Computed values

Q: What does PBEsol give for In2Ga2As3N (space group Pm)?
A: The density is 5.786 g/cm³, the mean distance to the nearest neighbour is 2.262 Å, the lattice constant a is 6.415 Å, the lattice constant b is 3.942 Å, the lattice constant c is 6.899 Å and the β of the conventional cell is 90.39 °.

Q: What does HSE06 give for a 2D form of ordered GeTe₀.₅Se₀.₅ (remark: doubtful: it includes the strain energy of another functional's geometry)?
A: The energy of mixing from GeSe and GeTe as such sheets is 4.330 meV/atom.

Task: estimate the r2SCAN result for Zn₂Sn₂Sb₃P (space group P1, no. 1).
Answer: volume 29.1 Å³ per atom

Task: estimate the PBE+D3(BJ) result for a 2D form of Hf₃S₅Se (space group Cm, no. 8) (2-layer).
Answer: ionization energy 6.02 eV